Calculated properties

formula & space group & theory & result & experiment \\
\hline
Ti$_{4}$Ag$_{3}$AuHg$_{8}$ & No. 139 & GGA-PBEsol & average DOS within approximately ±0.4 eV of the Fermi level 0.851 states/eV per atom; DOS spin polarization near E$_{F}$ 13.08 %; highest spin magnetic moment among all atomic sites 1.052 μB & - \\
TiNbCo$_{2}$Cu & No. 40 & GGA-PBEsol & average DOS within approximately ±0.4 eV of the Fermi level 0.863 states/eV per atom & - \\
MnRh & No. 221 & HSE & average DOS within approximately ±0.4 eV of the Fermi level 0.655 states/eV per atom; DOS spin polarization near E$_{F}$ 45.79 %; highest spin magnetic moment among all atomic sites 4.133 μB & MnRh (tetragonal CuAu (L1_0) type, P4/mmm): ordered moment = 2.3 μB (for Mn, 77 K, neutron diffraction) \\
Cd5S2Se2Te & P-1 & GGA-PBEsol & average DOS within approximately ±0.4 eV of the Fermi level 0.185 states/eV per atom & - \\